Simulation summary

the reaction [ReO₃F(H₂O)₂] + HF ⇌ [ReO₂F₂(OH)(H₂O)] + H₂O in aqueous solution was studied in ωB97M-V/C-PCM//B3LYP-D4 with no outer waters (remark: not checked against measurements, and ωB97M-V/SMD's mean absolute error on binding constants is 8.1 log units), where its log_10 K (25 °C) equals -1.6. Within r²SCAN-D4/SMD//B3LYP-D4 with 12 explicit outer waters, the equilibrium in water between reactants [SbCl(OH)₅]⁻ + Cl⁻ + H⁺ and products [SbCl₂(OH)₄]⁻ + H₂O (remark: not checked against measurements, and ωB97M-V/SMD's mean absolute error on binding constants is 1.8 log units) is found to have a log_10 K (25 °C) of -1.7. the aqueous equilibrium [Ti(OH)4(H2O)2] + H3PO4 ⇌ [TiO(HPO4)(H2O)4] + H2O (ligand, in any protonation state: phosphate) was studied in r²SCAN-D4/SMD//B3LYP-D4 with 12 explicit outer waters (remark: not checked against measurements, and ωB97M-V/SMD's mean absolute error on binding constants is 1.8 log units), where its log_10 K (25 °C) equals 4.5. the formation of [Sb(H₃SiO₄)(OH)₂(H₂O)] from [Sb(OH)₃] and H₄SiO₄ in aqueous solution (ligand, in any protonation state: silicate) was studied in ωB97M-V/C-PCM//B3LYP-D4 with no outer waters (remark: not checked against measurements, and ωB97M-V/SMD's mean absolute error on binding constants is 8.1 log units), where its log_10 K (25 °C) equals 0.3. the reaction [B(OH)₃] + H₂O₂ ⇌ [B(HO₂)(OH)₂] + H₂O in aqueous solution (ligand, in any protonation state: peroxide) was studied in PBE0-D3(BJ)/SMD//B3LYP-D4 with 12 explicit outer waters (remark: not checked against measurements, and ωB97M-V/SMD's mean absolute error on binding constants is 1.8 log units), where its log_10 K (25 °C) equals 0.5. Within r²SCAN-D4/SMD//B3LYP-D4 with 12 explicit outer waters, the reaction of [Hf(OH)₆]²⁻ with C₂H₅NO₂ in water to give [Hf(C₂H₄NO₂)(OH)₅]²⁻ and H₂O (ligand, in any protonation state: glycinate) (remark: not checked against measurements, and ωB97M-V/SMD's mean absolute error on binding constants is 1.8 log units; a structure keeps a stray imaginary mode) is found to have a log_10 K (25 °C) of 2.8. Within LC-ωPBE-D3(BJ)/SMD//B3LYP-D4 with no outer waters, the aqueous equilibrium [Sn(OH)4(H2O)2] + C6H8O7 ⇌ [Sn(C6H6O7)(OH)2(H2O)2] + 2 H2O (ligand, in any protonation state: citrate) (remark: not checked against measurements, and ωB97M-V/SMD's mean absolute error on binding constants is 8.1 log units) is found to have a log_10 K (25 °C) of 9.4. Within PBE0-D3(BJ)/SMD//B3LYP-D4 with no outer waters, the formation of [AsO₂(HO₂)(OH)]⁻ and H₂O from [AsO₂(OH)₂]⁻ and H₂O₂ in aqueous media (ligand, in any protonation state: peroxide) (remark: not checked against measurements, and ωB97M-V/SMD's mean absolute error on binding constants is 8.1 log units) is found to have a log_10 K (25 °C) of -2.0. the aqueous equilibrium [MoO4]²⁻ + C6H6O2 ⇌ [MoO3(C6H4O2)]²⁻ + H2O (ligand, in any protonation state: catecholate) was studied in ωB97M-V/C-PCM//B3LYP-D4 with no outer waters (remark: not checked against measurements, and ωB97M-V/SMD's mean absolute error on binding constants is 8.1 log units), where its log_10 K (25 °C) equals 4.0. Within LC-ωPBE-D3(BJ)/SMD//B3LYP-D4 with no outer waters and a literature proton hydration energy, the aqueous equilibrium [WO2Cl(OH)3]²⁻ + Cl⁻ + H⁺ ⇌ [WO2Cl2(OH)2]²⁻ + H2O (remark: not checked against measurements, and ωB97M-V/SMD's mean absolute error on binding constants is 8.1 log units) is found to have a log_10 K (25 °C) of 12.3. Within PBE0-D3(BJ)/SMD//B3LYP-D4 with 12 explicit outer waters, the aqueous equilibrium [VOF2(OH)(H2O)2] + HF ⇌ [VOF3(H2O)2] + H2O (remark: not checked against measurements, and ωB97M-V/SMD's mean absolute error on binding constants is 1.8 log units; a species may have a lower form) is found to have a log_10 K (25 °C) of 2.0. Within ωB97M-V/SMD//B3LYP-D4 with 12 explicit outer waters plus a DLPNO-CCSD(T) correction found without them, the aqueous equilibrium [B(OH)3] + C6H6O2 ⇌ [B(C6H5O2)(OH)2] + H2O (ligand, in any protonation state: catecholate) (remark: not checked against measurements, and ωB97M-V/SMD's mean absolute error on binding constants is 1.8 log units) is found to have a log_10 K (25 °C) of -1.7.